First-principles data

formula; system; theory; remark; result
free-standing (100) slab of polar orthorhombic (Pca21) ZrO2 with 6 cation layers; polar axis c, at +3% biaxial strain, bare; LDA on r2SCAN+rVV10 geometries; "not checked against measurements; it may have no barrier to the lower form; only metastable"; "surface energy (mean of both faces, relative to the equally strained crystal) 1.78 J/m2; energy relative to the bulk monoclinic (P21/c) phase without strain 674.2 meV per cation; magnitude of the difference between its faces' vacuum levels 0.16 eV"
free-standing (110) slab of polar orthorhombic (Pca21) HfO2 with 8 cation layers; polar axis c, at -3% biaxial strain, bare; r2SCAN+rVV10; "not checked against measurements; it may have no barrier to the lower form; only metastable"; "surface energy (mean of both faces, relative to the equally strained crystal) 2.27 J/m2; energy relative to the bulk monoclinic (P21/c) phase without strain 745.4 meV per cation; energy above the lowest structure found for this film 51 meV per cation; magnitude of the difference between its faces' vacuum levels 0.01 eV"
free-standing (011) slab of polar orthorhombic (Pca21) Hf0.5Zr0.5O2 with 8 cation layers; polar axis c, Hf and Zr in alternate planes, with 1 × (O replaced by N on the positive face and H⁺ added on the negative face) per 37 Å² cell; PBEsol on r2SCAN+rVV10 geometries; not checked against measurements; "surface energy (mean of both faces, relative to the crystal and free NH3 and H2O at 0 K) 1.73 J/m2; energy relative to the bulk monoclinic (P21/c) phase and free NH3 and H2O at 0 K 561.3 meV per cation; energy of the crystal that it was cut from relative to the bulk monoclinic (P21/c) phase 55.2 meV per cation"